Computed values

Compound, Case, Theory, Remark, Result
AlCl3F on Al-terminated γ-TiAl(110), -, rev-vdW-DF2, this method missed its lab check, "E_f (vs. Al(s), HCl(g), HF(g), H2(g)) -6.51 eV"
an O vacancy near the interface of amorphous HfO2 on amorphous InGaZnO4, "1.8 Å into the amorphous HfO2 from interface 1, at a site bonded to 3 Hf, Fermi level at the VBM of amorphous InGaZnO4, against O2 molecules", HISS, one site in one model; a charge may be bound only by the small cell; not checked against measurements, defect formation energy in charge state 0 6.43 eV
molecule of N2 occupying an interstice in an amorphous oxide of In and Ga in the atomic ratio 1:2, "site: beside a void, form at q = 0: N2 molecule, metal bonds: none on either N, EC − EF = 0 eV, reference: N2(g)", HSE06, a learned potential made the glass; not checked against measurements; without dispersion; one site in one model, formation energy in charge state 0 1.60 eV
nitrogen substituting for oxygen in amorphous indium gallium zinc oxide (In:Ga:Zn = 2:1:1), "site: O, original coordination: 2 Zn (1.92, 2.02 Å) + 2 In (2.09, 2.15 Å), Fermi level: CBM, reference states: ½N2 and ½O2", HSE06, "a learned potential made the glass; not checked against measurements, and a related check on crystals missed; one site in one model", formation energy in charge state +1 5.41 eV; formation energy in charge state -1 3.71 eV